| formula | symmetry | method | formation energy per atom [eV/atom] | experiment |
|---|---|---|---|---|
| monoclinic Sn2K2S5 | C2/c | r2SCAN | -0.92 | - |
| tetradymite-type Sb2Te2Se | R-3m | r²SCAN+D4 | -0.19 | - |
| orthorhombic germanium monosulfide | - | rev-vdW-DF2 | -0.34 | formation enthalpy = -69 kJ/mol (298 K) |
| monoclinic aluminum chloride | C2/m | PBE | -1.56 | formation enthalpy = -704 kJ/mol (298 K) |